First-principles data

We ran PET-OMat-S (machine-learned potential) on Pb3Nb2O8 (C2) (remark: without LO-TO splitting) and found that its highest Γ-point phonon frequency is 792 cm^-1.